Crystal; Space group; Case; Functional; Remark; Result
Ba2LaRuO6; R-3; -; PBEsol+DMFT; not the ground state; "largest local d moment surviving at long times in the paramagnet 2.403 Bohr magnetons; largest instantaneous d-electron local moment 2.711 Bohr magnetons"
tau-MnAl; -; substitutional Sc on the Al site, 1 in every 16 substituted; PBEsol+DMFT; -; "largest local d moment surviving at long times in the paramagnet 2.540 Bohr magnetons; largest instantaneous d-electron local moment 2.951 Bohr magnetons"
orthorhombic MgRh3In2; Cmmm, No. 65; (010) facet, film 6.7 angstroms in thickness; PBEsol+DMFT; -; "largest local d moment surviving at long times in the paramagnet 0.094 Bohr magnetons; largest instantaneous d-electron local moment 1.116 Bohr magnetons; mass enhancement factor 1.165"
TaNbCu3Al3; P4mm; neutral Al-on-Nb antisite, 32-atom cell; PBEsol+DMFT; -; "largest local d moment surviving at long times in the paramagnet 0.241 Bohr magnetons; largest instantaneous d-electron local moment 1.798 Bohr magnetons"